Computed values

1. Hf2Ir in I4/mmm, (100) surface, 8.1 Å film: DFT (LDA) (remark: doubtful: it includes the strain energy of another functional's geometry) surface energy per unit area 2.98 J/m²
2. hexagonal FGT in P6₃/mmc: DFT (LDA) computed energy band gap 0.00 eV
3. monoclinic Cd1 Te3 Zn2 in Cm, Li_Zn defect, 1 in 10: DFT-r2SCAN lattice parameter a 7.642 Å, b 13.30 Å, c lattice constant 4.402 Å, average distance from the dopant site to its 4 nearest neighbors 2.699 Å, change in average atomic volume -0.005 %
4. tetragonal Ni1 Se4 Y5 in I4/m: DFT-r2SCAN ΔEf -1.73 eV/atom
5. rhombohedral In1 Mn2 O6 Ta1 in R3: DFT-r2SCAN largest on-site spin moment 4.309 Bohr magnetons
6. orthorhombic copper germanate: PBEsol+SOC (remark: not the ground state) largest on-site spin moment 0.612 Bohr magnetons, maximum absolute local orbital moment 0.057 Bohr magnetons
7. monoclinic Cu5 Ni6 Pt3 in Cm: PET-OMat-S (machine-learned potential) Debye temperature from elastic constants 342.4 K
8. (010) monoclinic Ag1 Hg2 In1 S4 surface in Cm, 8.2 Å film: DFT-HSE06 computed energy band gap 2.14 eV